Calculated properties

When interstitial H near the a-SiO2/a-InGaZnO4 interface (model 2) (distance to interface 1 = 0.6 Å, in a-InGaZnO4, CN(O) = 1 at q = +1, CN(In) = 1 and CN(Zn) = 1 at q = -1) is calculated with r2SCAN (remark: one site in one model; shallow levels aren't counted; includes a wider rearrangement of the stack), the charge state stable throughout the band gap of amorphous InGaZnO4 is 1 e.